Simulation summary

Tl<sub>3</sub>EuSr<sub>2</sub> (P4/mmm, No. 123) / DFT-r2SCAN / number of 6p electrons per thallium atom in filled states: 2.4 / occupied Tl 6p band center relative to the Fermi level: -1.27 eV
HfMn4In (F-43m) / DFT-r2SCAN / number of 5p electrons per indium atom in filled states: 2.8 / occupied In 5p band center relative to the Fermi level: -3.31 eV
BiIn<sub>2</sub>Mg (P4/mmm, No. 123) / r2SCAN+rVV10 / number of 5s electrons per indium atom in filled states: 1.4 / occupied In 5s band center relative to the Fermi level: -4.83 eV / number of 5p electrons per indium atom in filled states: 2.0 / number of 6s electrons per bismuth atom in filled states: 1.8 / occupied Bi 6s band center relative to the Fermi level: -10.88 eV / number of 6p electrons per bismuth atom in filled states: 3.6
Mo<sub>2</sub>B<sub>3</sub> (Cmcm, No. 63) / DFT-r2SCAN / number of 4d electrons per molybdenum atom in filled states: 5.1 / occupied Mo 4d band center relative to the Fermi level: -4.12 eV / number of 2p electrons per boron atom in filled states: 2.4 / occupied B 2p band center relative to the Fermi level: -6.30 eV
PtPdSi<sub>2</sub> (P2<sub>1</sub>/m, No. 11) / DFT-r2SCAN / number of 4d electrons per palladium atom in filled states: 9.2 / occupied Pd 4d band center relative to the Fermi level: -4.67 eV / number of 5d electrons per platinum atom in filled states: 8.9 / occupied Pt 5d band center relative to the Fermi level: -5.09 eV / number of 3p electrons per silicon atom in filled states: 2.7 / occupied Si 3p band center relative to the Fermi level: -4.88 eV
SrAlSn3 (C2/m) / DFT-r2SCAN / number of 3p electrons per aluminum atom in filled states: 2.2 / occupied Al 3p band center relative to the Fermi level: -3.18 eV / number of 5s electrons per tin atom in filled states: 1.6 / occupied Sn 5s band center relative to the Fermi level: -7.02 eV / number of 5p electrons per tin atom in filled states: 2.7 / occupied Sn 5p band center relative to the Fermi level: -2.78 eV
AuCuMg2Sc2Zn2 (P-4m2) / DFT-r2SCAN / number of 3d electrons per scandium atom in filled states: 2.3 / occupied Sc 3d band center relative to the Fermi level: -1.71 eV / number of 3d electrons per copper atom in filled states: 9.8 / occupied Cu 3d band center relative to the Fermi level: -3.05 eV / number of 5d electrons per gold atom in filled states: 9.7 / occupied Au 5d band center relative to the Fermi level: -5.16 eV
MgAgFrS<sub>2</sub> (Cmme, No. 67) / r2SCAN+rVV10 / number of 4d electrons per silver atom in filled states: 9.8 / band center ε_4d − E<sub>VBM</sub> of occupied Ag states: -3.44 eV / number of 3p electrons per sulfur atom in filled states: 5.3 / band center ε_3p − E<sub>VBM</sub> of occupied S states: -1.94 eV